Computed values

compound, space group, case, functional, remark, result
In2CuAu2Ag, P3m1, -, vdW-DF2, -, electronic density of states near the Fermi level (within about 0.2 eV) 0.268 states/eV per atom
CdGaZr4C2, P-6m2, -, r2SCAN, -, electronic density of states near the Fermi level (within about 0.2 eV) 0.479 states/eV per atom
HgInCsSe2, Cmme, -, LDA, -, electronic density of states near the Fermi level (within about 0.2 eV) 0.141 states/eV per atom
PdIrLaSb2, P4/nmm, -4.5% uniaxial strain along [001], r2SCAN, -, electronic density of states near the Fermi level (within about 0.2 eV) 0.411 states/eV per atom; strain-induced change in total energy 13.04 meV/atom; longitudinal stress in uniaxial tension (+) or compression (−) -3.995 GPa
CoFe5, P2/m, -, r2SCAN, -, electronic density of states near the Fermi level (within about 0.2 eV) 0.493 states/eV per atom; near-EF spin polarization -49.03 %; maximum spin magnetic moment on a single atom 2.643 Bohr magnetons
Al3Rh4Sc, R-3m, on the lattice of ScRh4Ga3, LDA, -, electronic density of states near the Fermi level (within about 0.2 eV) 0.284 states/eV per atom
Pt5Ir, C2/m, at 12 GPa, HSE12, -, electronic density of states near the Fermi level (within about 0.2 eV) 0.818 states/eV per atom
Hf2Ta5, I4/mmm, on the lattice of Ta5Nb2, r2SCAN, -, electronic density of states near the Fermi level (within about 0.2 eV) 1.331 states/eV per atom
FeRhPtNi, Pmmm, -, PBEsol, -, electronic density of states near the Fermi level (within about 0.2 eV) 0.819 states/eV per atom; ⟨vF⟩ 3.348 10⁵ m/s; near-EF spin polarization 9.33 %; maximum spin magnetic moment on a single atom 2.989 Bohr magnetons
Mo3Sb, Pm-3n, +1% biaxial strain in the (001) plane, r2SCAN, -, electronic density of states near the Fermi level (within about 0.2 eV) 0.671 states/eV per atom; strain-induced change in total energy 4.386 meV/atom; average in-plane stress (tensile positive) 4.358 GPa
Al3Zr2Hf2, P6/mmm, "+2% biaxial strain in the (0001) plane, other dimensions held", HSE06, -, electronic density of states near the Fermi level (within about 0.2 eV) 0.286 states/eV per atom; strain-induced change in total energy 14.06 meV/atom; average in-plane stress (tensile positive) 5.447 GPa
RhAu8, I4/mmm, +3% uniaxial strain along [001], PBEsol, -, electronic density of states near the Fermi level (within about 0.2 eV) 0.463 states/eV per atom; strain-induced change in total energy 1.616 meV/atom; longitudinal stress in uniaxial tension (+) or compression (−) 1.590 GPa
Zn3Ni2Ti, P4/mmm, -, HISS, -, electronic density of states near the Fermi level (within about 0.2 eV) 0.446 states/eV per atom
CoZr5, Cmmm, -, HSE12, -, electronic density of states near the Fermi level (within about 0.2 eV) 0.802 states/eV per atom
Fe2RuTi, P4/mmm, -, PBEsol, not the ground state, electronic density of states near the Fermi level (within about 0.2 eV) 1.238 states/eV per atom; ⟨vF⟩ 2.775 10⁵ m/s; near-EF spin polarization -22.02 %; maximum spin magnetic moment on a single atom 1.876 Bohr magnetons; MCA energy (positive for easy-axis anisotropy) -0.155 meV/atom; magnetocrystalline anisotropy energy per unit volume (positive values favor an easy axis) -1.980 MJ/m³
WPbS2Se2, P-3m1, -, LDA, -, electronic density of states near the Fermi level (within about 0.2 eV) 0.390 states/eV per atom